Simulation summary

A neutral Mo monovacancy (next to 1 Mo, 4 Ta and 3 W) in Mo₄W₂Ta₃ (P-3m1) (simulation box of 36 atoms) was studied in DFT-HSE06, where its electronic density of states near the Fermi level (within about 0.4 eV) equals 0.458 states/eV per atom.
A neutral Pt monovacancy in Ni₂PtFe (P4/mmm) (simulation box of 32 atoms) was studied in DFT-PBEsol, where its electronic density of states near the Fermi level (within about 0.4 eV) equals 0.907 states/eV per atom, its spin polarization ratio near the Fermi energy equals -52.93 %, its net spin magnetic moment per cell equals 37.58 μ_B and its maximum local spin moment equals 3.054 μ_B.